Crystal	Method	Remark	Refractive index at 1550 nm
non-crystalline gallium-germanium-tellurium (8 at.% Ga, 25 at.% Ge and 67 at.% Te)	r2SCAN with HSE06's shift	a learned potential made the glass	4.169
non-crystalline germanium-arsenic-selenium (20 at.% Ge, 8 at.% As and 72 at.% Se)	r2SCAN with HSE06's shift	a learned potential made the glass	2.508
non-crystalline germanium-silicon-tellurium-selenium (15 at.% Ge, 30 at.% Si, 39 at.% Te and 16 at.% Se)	r2SCAN with HSE06's shift	a learned potential made the glass	3.076
amorphous Ge41Se30Te29	r2SCAN with HSE06's shift	a learned potential made the glass	3.825